Computed values

compound; system; functional; remark; result
Si(100)-(2×1) surface made up of H–Si–Si–OH dimers with all OH groups on one side of the row; band of the O-H stretch of OH bonded to Si (4 modes per cell), 1.2 nm² cell; PBEsol; -; harmonic vibrational frequency (intensity-weighted average) 3675 cm-1
α-cristobalite SiO2(101) surface with 4.9 NH2/nm²; "band of the Si-N stretch of NH2 bonded to Si (mixed with the motion of the slab's own bonds; 3 modes per cell) at the reacting site before the step N-H* + Hf(NEtMe)4 → N-Hf(NEtMe)3* + HNEtMe, 1.6 nm² cell"; r2SCAN+rVV10; "such values missed their lab check in r2SCAN+rVV10; one of several forms of this termination"; "harmonic vibrational frequency (intensity-weighted average) 891 cm-1; harmonic frequency of the deuterated isotopologue (D replacing H) 848 cm-1"